Q: What does r2SCAN+SOC give for tetragonal intermetallic FeAu8 [I4/mmm]?
A: The μ_orb of Fe (spins ∥ [0 0.54 1]) is 0.006 μB and the μ_orb of Fe (spins ∥ [0 −0.38 1]) is -0.006 μB.

Q: What does r2SCAN+U give for monoclinic MgMnP4O12 [C2/c] (at 600 K)?
A: The phonon frequency below which 50% of the heat is carried for a grain size of 100 nm is 98 cm-1 and the phonon frequency below which 90% of the heat is carried for a grain size of 100 nm is 1040 cm-1.

Task: estimate the r²SCAN result for tetragonal barium rhodium gold germanide Ba2RhAuGe [P4/nmm].
Answer: electric field gradient Vzz at Rh -1.23 ×10²¹ V/m², asymmetry parameter of the electric field gradient at Rh 0.00, electric field gradient Vzz at Au -20.1 ×10²¹ V/m², asymmetry parameter of the electric field gradient at Au 0.00, magnitude of CQ(Au) 265 MHz and maximum gold nuclear quadrupole resonance (NQR) frequency 133 MHz

Q: What does r²SCAN give for tetragonal intermetallic SrMg3Ir [P4/nmm]?
A: The electric field gradient Vzz at Ir is -0.82 ×10²¹ V/m² and the asymmetry parameter of the electric field gradient at Ir is 0.00.

Q: What does r²SCAN give for the 197Au Mössbauer spectrum of tetragonal zirconium titanium gold germanide ZrTiAu2Ge4 [P4mm]?
A: The quadrupole splitting ΔEQ of Au is 0.84 mm/s, the electric field gradient Vzz at Au is 7.79 ×10²¹ V/m² and the asymmetry parameter of the electric field gradient at Au is 0.26.

Q: What does r2SCAN with HSE06 band edges give for O on F's site in Mg3(BO3)F3 [P63/m] (in the growth that favours it most)?
A: The defect formation energy ΔHD,q (q = 0, EF = EV) is 1.66 eV and the defect formation energy ΔHD,q (q = -1, EF = EV) is 5.04 eV.

Task: estimate the r²SCAN result for the 197Au Mössbauer spectrum of tetragonal intermetallic MgCuAu2 [P4/mmm].
Answer: quadrupole splitting ΔEQ of Au -0.60 mm/s, electric field gradient Vzz at Au -5.68 ×10²¹ V/m² and asymmetry parameter of the electric field gradient at Au 0.00

Q: What does r2SCAN with HSE06 band edges give for the point defect Cu_Mg in orthorhombic copper magnesium vanadium oxide CuMgVO4 [Cmcm] (in the growth that favours it most)?
A: The defect formation energy ΔHD,q (q = +1, EF = EV) is 0.23 eV and the defect formation energy ΔHD,q (q = 0, EF = EV) is 0.12 eV.

Task: estimate the HSE06+SOC result for hole transport in rhombohedral yttrium bismuth magnesium oxide YBiMg2O6 [R3] (remark: The holes are so heavy that they may hop rather than move in bands, which the calculation assumes).
Answer: max. power factor/τ (T = 300 K) 23 ×10¹⁰ W/(m K² s), max. power factor/τ (T = 600 K) 27 ×10¹⁰ W/(m K² s) and max. power factor/τ (T = 900 K) 27 ×10¹⁰ W/(m K² s)

Task: estimate the r2SCAN+SOC result for monoclinic manganese niobium sulfide MnNb2S6 [C2/m].
Answer: μ_orb of Mn (spins ∥ [−0.01 1 −0.01]) 0.003 μB and μ_orb of Mn (spins ∥ [0.52 0.09 1]) 0.019 μB

Q: What does r²SCAN give for trigonal Y10Si6B [P-31m]?
A: The electric field gradient Vzz at B is -0.11 ×10²¹ V/m², the asymmetry parameter of the electric field gradient at B is 0.00, the magnitude of CQ(B) is 0.110 MHz and the maximum boron nuclear quadrupole resonance (NQR) frequency is 0.055 MHz.

Q: What does r2SCAN+SOC give for orthorhombic intermetallic LaFe [Fmmm]?
A: The MAE per unit volume is 0.13 MJ/m³ and the magneto-crystalline anisotropy energy E_MCA is 0.044 meV per magnetic atom.

Task: estimate the r²SCAN result for orthorhombic intermetallic BaAuSn2 [Cmcm].
Answer: electric field gradient Vzz at Au -7.85 ×10²¹ V/m² and asymmetry parameter of the electric field gradient at Au 0.81

Q: What does r2SCAN+rVV10 give for tetragonal intermetallic BaSrAu [I4mm]?
A: The density of states at the Fermi energy is 0.72 per eV per atom and the bare electronic specific heat coefficient γ is 5.10 mJ/(mol K²).

Task: estimate the HSE06+SOC result for α-ZrNI.
Answer: Seebeck coefficient at zero doping and T = 900 K -106 μV/K

Q: What does r²SCAN give for orthorhombic intermetallic CaPd3Au [Imma]?
A: The magnitude of CQ(Au) is 366 MHz and the maximum gold nuclear quadrupole resonance (NQR) frequency is 185 MHz.

Task: estimate the r2SCAN+SOC result for rhombohedral manganese titanium sulfide MnTi3S6 [R-3].
Answer: m_orb(Mn) for M ∥ c 0.005 μB and manganese orbital moment m_orb for S ∥ a 0.009 μB

Q: What does r2SCAN+rVV10 shifted to the HSE06 gap give for monoclinic C12H12O4 [P2_1]?
A: The Abbe number is 7.1.

Q: What does r²SCAN give for HfOsP [P-62m]?
A: The asymmetry parameter of the electric field gradient at Hf is 0.70, the electric field gradient Vzz at Os is 2.16 ×10²¹ V/m² and the asymmetry parameter of the electric field gradient at Os is 0.52.

Q: What does r²SCAN give for tetragonal barium silver fluoride BaAg2F8 [I-4]?
A: The Ag RMS displacement per axis at 0 K is 0.045 Å, the Ba RMS displacement per axis at 0 K is 0.043 Å and the F RMS displacement per axis at 0 K is 0.076 Å.

Q: What does r2SCAN+rVV10 give for rhombohedral potassium neptunium plutonium sulfide K3NpPu3S8 [R-3m]?
A: The opposite-spin valence band edge below the VBM is 1.84 eV and the fully spin-polarised energy range at the bottom of the conduction band is 0.90 eV.

Task: estimate the r2SCAN+rVV10 with HSE06 band edges result for Pmmn CuTe(001) on I-42d SiO2(110) (remark: this method failed a lab check: a barrier's change between two metals on one substrate).
Answer: n-type Schottky barrier 2.58 eV and p-type Schottky barrier 5.25 eV

Q: What does r2SCAN+U give for Co(VO)2(PO4)2·4H2O [P-1] (at 300 K)?
A: The intragranular κ_lat along the a axis (grain size 100 nm) is 3.5 W/(m·K) and the lattice thermal conductivity κL of an individual 100 nm crystallite along the b axis is 3.4 W/(m·K).

Q: What does r2SCAN+rVV10 give for the 197Au Mössbauer spectrum of tetragonal yttrium gold telluride Y5AuTe4 [I4/m]?
A: The quadrupole splitting ΔEQ of Au is -1.94 mm/s, the electric field gradient Vzz at Au is -18.2 ×10²¹ V/m² and the asymmetry parameter of the electric field gradient at Au is 0.00.